Calculated properties

[r2SCAN+rVV10] ScSiTe3 in R-3: net magnetization = 0.00 Bohr magnetons per atom
[r2SCAN+rVV10] TaO₂I in Cm: net magnetization = 0.00 Bohr magnetons per atom
[r2SCAN] LuAsO4 in Cmcm: net magnetization = 0.00 Bohr magnetons per atom
[r2SCAN] K-Tl compound KTl₂ in Fd3̄m: net magnetization = 0.00 Bohr magnetons per atom
[r2SCAN] Re-Be-Al compound Re₂BeAl in P4mm: net magnetization = 0.00 Bohr magnetons per atom
[r2SCAN+rVV10] K-Ca-Mg-Bi compound KCaMg₃Bi₃ in P6̄: net magnetization = 0.00 Bohr magnetons per atom
[r2SCAN] PbBaP₂S₆ in Pc: net magnetization = 0.00 Bohr magnetons per atom
[vdW-DF3-opt2] BiTeF in P3m1: net magnetization = 0.00 Bohr magnetons per atom
[PBEsol] ZrNiAl5 in P4/mmm: net magnetization = 0.00 Bohr magnetons per atom
[r2SCAN] ScRhH₄ (scandium rhodium hydride) in Cmcm: net magnetization = 0.00 Bohr magnetons per atom
[r2SCAN+rVV10] La-Pt-Bi compound La₃Pt₃Bi₄ in I4̄3d: net magnetization = 0.00 Bohr magnetons per atom
[LDA] LiScIrAs (lithium scandium iridium arsenide) in F4̄3m: net magnetization = 0.00 Bohr magnetons per atom